Simulation summary

decomposition of adsorbed Ti(CH3)Cl2 to adsorbed TiCl2 and adsorbed CH3 on N/Ti-terminated TiN(100) was studied in rev-vdW-DF2, where its Ti-C distance in the transition state (breaking bond) equals 3.65 Å, its magnitude of the transition state's imaginary frequency (rigid slab) equals 193 cm-1, its net Bader charge on the adsorbate in the transition state equals -0.61 e and its zero-point correction to the forward barrier equals -0.02 eV.